Q: What does HSE06+SOC give for tetragonal Cd1 Hg1 S2 in P-4m2, no. 115?
A: The undoped Seebeck coefficient (900 K) is -438 μV/K.

Q: What does HSE06+SOC give for orthorhombic Ba2 Bi1 Sb1 Zn1 in Cmc21, no. 36?
A: The undoped Seebeck coefficient (300 K) is -144 μV/K, the undoped Seebeck coefficient (600 K) is -74 μV/K and the undoped Seebeck coefficient (900 K) is -41 μV/K.